| Compound | Space group | Case | measured | Functional | Remark | Result |
|---|---|---|---|---|---|---|
| Gd2Sn | P63/mmc, no. 194 | (21-30)-oriented surface | - | r²SCAN | - | specific surface energy 1.00 J m-2 |
| Cu8Ga7AlO16 | P1 | - | - | r²SCAN | - | rigidity modulus 28 GPa; elastic modulus 76 GPa |
| Cr2B3 | Cmcm, no. 63 | - | density = 5.6 g/cm³ (theoretical density) | r²SCAN | - | crystal density 5.69 g/cm³; formation energy ΔEcp relative to the most competing phases 12 meV per atom; cohesive energy Ec 5.48 eV/atom; total density of states (TDOS) at EF 0.44 per eV per atom |
| NiGa11Se30 | P1, no. 1 | - | - | HSE06 | - | theoretical Eg 0.46 eV |
| Ba2CdSe3 | Pnma, no. 62 | - | - | DD-r2SCANH with spin-orbit coupling | - | theoretical Eg 3.04 eV |
| TaCuAl2 | P4/mmm | - | - | r²SCAN | - | net magnetization 0.00 μB/atom |
| AcGaN | P4/nmm, no. 129 | elements: metals | - | r²SCAN | - | minimum site-exchange energy of two unlike atoms 2.05 eV |
| Ti5Sn3O | P63/mcm, no. 193 | - | - | r²SCAN | - | net magnetization 0.00 μB/atom |
| Li7TaO6 | P1, no. 1 | - | - | r²SCAN | - | mean atomic volume 8.9 Å^3/atom |
| Ba4In2Te2Se5 | P4/mbm | neutral Se vacancy | - | r²SCAN | - | change in net spin moment caused by a single vacancy 0.00 μB |
| YPt2Ge | Pnma | (201) surface | - | r2SCAN+rVV10 | - | WF 4.15 eV |
| chalcopyrite MgSnP2 | - | (110)-oriented surface | - | r2SCAN+rVV10 | - | specific surface energy 0.91 J m-2 |
| Mg3Te2Se | Cc, no. 9 | (010)-oriented surface | - | r2SCAN+rVV10 | - | specific surface energy 0.51 J m-2 |
| zincblende CdTe | F-43m, no. 216 | non-spin-polarized | CdTe (F-43m): density = 5.84 g/cm³; CdTe (ZnS type, F-43m): cohesive energy = 99 kcal/mol (atomization enthalpy at 298 K, thermochemical cycle) | r2SCAN+rVV10 | - | crystal density 5.72 g/cm³; cohesive energy Ec 2.42 eV/atom |
| PbGe3Se4 | R3m, no. 160 | - | - | r2SCAN+rVV10 | - | formation energy from the elements -0.27 eV/atom |
| SrErAuTe3 | Cmcm, no. 63 | H_i | - | the study of a defect (r2SCAN+rVV10, against HSE06's band edges) | - | defect formation energy E_f (EF at midgap, most favorable chemical potentials) 1.68 eV; formation energy of interstitial H⁺ with the Fermi level at the valence band maximum 1.38 eV |
| CdP4 | P21/c, no. 14 | - | band gap = 1.0 eV (monoclinic) | HSE06 | - | theoretical minimum vertical gap between the valence and conduction bands 1.13 eV |
| PbMg15Te8S8 | C2, no. 5 | - | - | HSEsol | - | formation energy from the elements -1.20 eV/atom |
| Na2ZnSiS4 | I-4, no. 82 | (101)-oriented surface | - | r²SCAN | - | specific surface energy 0.43 J m-2 |
| Ga(NH3)3F3 | P21/c, no. 14 | - | - | G₀W₀@r2SCAN | - | offset of the lowest direct bandgap above the fundamental bandgap in one-shot GW before excitonic corrections 0.03 eV |
| Ti16Sn3RuO40 | P1 | - | - | r²SCAN | - | bulk elastic modulus 203 GPa |
| Ta2NiSi2 | C2/m | - | - | r²SCAN | - | crystal density 11.34 g/cm³; formation energy ΔEcp relative to the most competing phases 33 meV per atom; cohesive energy Ec 6.61 eV/atom; total density of states (TDOS) at EF 0.13 per eV per atom |
| Ba2LaCu3O7 | Pmmm | - | - | r²SCAN | - | theoretical Eg 0.00 eV |
| La2Y2O | P4/mmm, no. 123 | - | - | r2SCAN+rVV10 | - | elongation of the Wulff polyhedron 1.04; flatness of the minimum-surface-energy crystal shape 1; area fraction of the dominant facet family in the Wulff shape 30 %; weighted surface energy of the Wulff shape 1.14 J m-2; E_form (5 nm NP) -1.023 eV/atom; sphericity of the equilibrium crystal shape 0.96 |
| CrB-type ScGa | - | non-spin-polarized | - | r2SCAN+rVV10 | - | theoretical Eg 0.00 eV |
| BeGeP2 | I-42d, no. 122 | - | - | r2SCAN+rVV10 | - | rigidity modulus 71 GPa; elastic modulus 170 GPa |
| SrCu2Ga | R-3m, no. 166 | (0001)-oriented surface | - | r²SCAN | on the Sr side of (0001), next to Sr | dissociation barrier of adsorbed NH3 (r2SCAN) 0.89 eV; r2SCAN E_act for surface dissociation of NH3 (gas-phase initial state) 0.25 eV; r2SCAN final-state (FS) energy of NH3 split into neighbouring adsorbates -2.00 eV; transition-state energy ETS for dissociative adsorption of NH3 (r²SCAN) 0.251 eV |
| InAl2N3 | P63mc, no. 186 | - | - | r²SCAN | - | bulk elastic modulus 180 GPa |
| Ca12PdV7O32 | P1 | - | - | r²SCAN | - | mean atomic volume 12.6 Å^3/atom |
| Ga3AsTeSe2 | Cm | (310) surface | - | r2SCAN+rVV10 | - | specific surface energy 0.62 J m-2 |
| Rh2Si | Pnma, no. 62 | - | - | r²SCAN | - | mean atomic volume 13.2 Å^3/atom |
| CoGa2O4 | Fd-3m | - | - | r²SCAN | - | mean atomic volume 10.4 Å^3/atom |